| Crystal | Space group | System | Functional | Remark | Result | experiment |
|---|---|---|---|---|---|---|
| AsSO3F | P21/m | - | evGW@r2SCAN | - | calculated smallest direct gap 7.471 eV | - |
| BiTaNa2O6 | R3 | - | PBEsol | - | elastic constant C13 92.24 GPa; elastic constant C33 186.6 GPa; elastic constant C44 64.73 GPa; Poisson's ratio (Hill average) 0.279; longitudinal speed of sound in a polycrystal 5.558 km/s; transverse speed of sound in a polycrystal 3.079 km/s | - |
| Ca4N2HCl | R-3m | - | HSE06 | - | calculated smallest direct gap 3.231 eV | - |
| Bi3Sb2S | P-3m1 | - | HSEsol | - | calculated band gap 0.0 eV | - |
| MnBa2TeO6 | Fm-3m | (001)-plane biaxial strain: -1.5% | PBEsol | not the ground state | lowest optical phonon at the zone centre (negative if imaginary) 86.22 cm⁻¹ | - |
| BaAgOH | P4/nmm | - | LDA | - | density of states within about 0.2 eV of the Fermi level 0.118 states/eV per atom | - |
| AgTlSe2 | R-3m | +2.4% biaxial strain in the (11-20) plane, other dimensions held | mBEEF | - | density of states within about 0.2 eV of the Fermi level 0.504 states/eV per atom; mean Fermi velocity 4.015 10⁵ m/s; energy relative to the unstrained cell 5.679 meV/atom; mean in-plane stress, positive in tension 1.421 GPa | - |
| Rh2MoTi3 | P4/mmm | - | PET-OMat-S (machine-learned potential) | without LO-TO splitting | highest zone-center phonon 296 cm-1 | - |
| RbBaF3 | R3c | - | r2SCAN | doubtful | hole mass (harmonic mean over directions) 2.938 m_e | - |
| manganese tungsten oxide | P-1 | keeping the CuWO4 lattice | r2SCAN | without LO-TO splitting | highest zone-center phonon 890 cm-1 | unstrained MnWO4 (P2/c): highest zone-centre phonon 885 cm⁻¹ (Raman and IR spectroscopy) |
| Pt3SnTe8 | C2/m | - | LDA | doubtful: it includes the strain energy of another functional's geometry | formation energy -0.3 eV/atom | - |
| Ta2CO | P4/mmm | - | RPA@r2SCAN | doubtful: the cell and its end members may not have kept one structure | energy of mixing from TaC and TaO in the Fm-3m structure -62.19 meV/atom | - |
| Mo2PtB2 | Immm | - | PBEsol | - | lowest optical phonon at the zone centre (negative if imaginary) 143.8 cm⁻¹; electron-phonon coupling constant λ 0.460; electrons' mean free path at 300 K 4.494 nm | - |
| LuSb2O4Cl | P4/mmm | +0.8% biaxial strain in the (100) plane | HSE06 | - | calculated band gap 1.8 eV | - |
| ThSr2S4 | Cmmm | - | PBEsol | - | shear modulus (Hill average) 23.77 GPa; Young's modulus (Hill average) 59.04 GPa; Poisson's ratio (Hill average) 0.242; longitudinal speed of sound in a polycrystal 4.079 km/s; transverse speed of sound in a polycrystal 2.380 km/s | - |
| Ba2P | I4/mmm | keeping the Ba2As lattice | HSE06 | without LO-TO splitting | highest zone-center phonon 198 cm-1 | - |